First-principles data

Compound & Case & Theory & Result \\
\hline
first intermediate in the aqueous oxidation of the Ge-Si bond of Ge(OH)3-SiH3 (a cluster model of SiGe) by H2O2 with F⁻ & 3 further explicit waters, etchant at 1 mol/L, its parts already together, multistep oxidation; at this point: with the bond whole & B3LYP-D4/C-PCM & length of the Ge–Si bond to the leaving group 2.429 Å \\
the first transition state in the aqueous cleavage of the Ge-Si bond of Ge(SiH3)2(OH)-SiH3 (a cluster model of SiGe) by water (helped by NH3) & 3 further explicit waters, etchant at 1 mol/L, associative path; at this point: Ge-O forms and H transfer & B3LYP-D4/C-PCM & length of the Ge–Si bond to the leaving group 2.396 Å; absolute value of the imaginary frequency 489 1/cm; forming Ge–O bond distance 2.603 Å; angle between the incoming and leaving groups at the reaction center 79 ° \\